Simulation summary

cubic diamond (carbon), Cr_{i} diffusion, path: the lowest for long-range travel, charge 0 by r2SCAN → migration barrier 3.21 eV
Mo (molybdenum) (Im-3m), ruthenium–vacancy pair moving on the molybdenum sublattice, path: the lowest for long-range travel by r2SCAN → migration barrier 1.33 eV
the Si adatom on Ru/Si-terminated CsCl-type RuSi(211), ideal cut by r2SCAN (remark: this method missed its lab check on pure metals' adatoms; this ideal face wouldn't be stable in equilibrium) → migration barrier (along [01-1]) 1.40 eV, migration barrier (across [01-1]) 1.17 eV
Mo5Si3 (pentamolybdenum trisilicide) (I4/mcm), point defect Mo_{i} by RPBE (remark: the same calculation in r2SCAN missed its lab check on diffusion in compounds; its lowest form is Mo on Si's site plus Si interstitial) → migration barrier (in the basal plane) 1.18 eV, activation energy of diffusion, formation plus migration (in the basal plane, stoichiometric crystal at 300 °C) 6.39 eV, saddle-point energy relative to the unreconstructed defect (in the basal plane) 0.66 eV, migration barrier (along c) 1.34 eV, activation energy of diffusion, formation plus migration (along c, stoichiometric crystal at 300 °C) 6.54 eV, migration barrier counted from the lowest metastable state on its path (along c) 0.81 eV
NbC (columbium carbide) (Fm-3m), Ru_{i} diffusion by PBEsol on r²SCAN geometries (remark: not checked against measurements; the ideal crystal is unstable in this method) → migration barrier (in all three dimensions) 1.03 eV, solution energy at the highest saddle (against bulk Ru) 9.01 eV
Mo2N (I41/amd), Ni migration by the interstitial mechanism by RPBE on r²SCAN geometries (remark: not checked against measurements; the host's order may not be its lowest; the perfect host can distort, which makes this less sure; the ideal crystal is unstable in this method; a lower, rearranged form of the interstitial may be missing) → migration barrier (in all three dimensions) 2.05 eV, solution energy at the highest saddle (against bulk Ni) 4.22 eV
TaN (tantalum(III) nitride) (P-6m2), Cu_{i} diffusion by HSE06 on r²SCAN geometries (remark: not checked against measurements; a lower path may be missing; a hybrid on so coarse a k-mesh is unreliable in a metal) → migration barrier (in all three dimensions) 4.10 eV
orthorhombic nickel monosilicide (Pnma), tin–vacancy pair moving on the nickel sublattice, path: the lowest for long-range travel along one line by r2SCAN (remark: not checked against measurements) → migration barrier 2.45 eV
Ni adatom on Ni/Si-terminated fluorite NiSi2(331), non-reconstructed surface, lowest-γ termination by RPBE (remark: the same calculation in r2SCAN missed its lab check on pure metals' adatoms; a lower path may exist; this ideal face wouldn't be stable in equilibrium) → migration barrier (along [-110]) 1.33 eV, migration barrier counted from the lowest metastable state on its path (along [-110]) 1.18 eV, migration barrier (across [-110]) 2.07 eV
ordered Hf0.5Zr0.5O2 (Pc), In_{i} diffusion, an ordered alloy, path: the lowest for long-range travel along one line, charge +1 by r2SCAN (remark: not checked against measurements) → migration barrier 1.43 eV
4H-carborundum, Pt_{i} diffusion, path: the lowest for long-range travel within one plane, charge 0 by PBEsol (remark: not checked against measurements) → migration barrier 0.94 eV, migration volume (positive if pressure raises the barrier) 1.3 Å³, slope of the migration barrier with tensile biaxial strain in the (001) plane -8 meV/%, slope of the migration barrier with tensile strain under uniaxial stress along [100] (minimum over orientations) -67 meV/%, slope of the migration barrier with tensile strain under uniaxial stress along [100] (maximum over orientations) 110 meV/%
CoSi2 (Fm-3m), Cu migration by the vacancy mechanism, on Co's site, paired with a vacancy of Co by optB86b-vdW on r²SCAN geometries (remark: not checked against measurements; an upper bound; activation energies built on it missed their lab check) → migration barrier (in all three dimensions) 2.53 eV, top of the highest hop in which the guest moves (above the lowest guest-vacancy pair) 1.27 eV
θ-aluminum(III) oxide (C2/m), W_{i} diffusion, path: the lowest for long-range travel along one line, charge +2 by r2SCAN (remark: not checked against measurements) → migration barrier 1.16 eV
Rh (elemental rhodium) (Fm-3m), rhodium vacancy (v_{Rh}) diffusion, diffusion of a constituent element by PBEsol on r²SCAN geometries (remark: not checked against measurements) → migration barrier (in all three dimensions) 2.09 eV
ZrN (Fm-3m), Li migration by the vacancy mechanism, on Zr's site, paired with a vacancy of Zr by optB86b-vdW on r²SCAN geometries (remark: not checked against measurements; activation energies built on it missed their lab check) → migration barrier (in all three dimensions) 3.41 eV, top of the highest hop in which the guest moves (above the lowest guest-vacancy pair) 1.33 eV
diffusion of the Al vacancy along the Σ3 (112)[1-10] symmetric tilt grain boundary in CsCl-type RuAl by RPBE (remark: not checked against measurements) → migration barrier (along [1-10]) 2.80 eV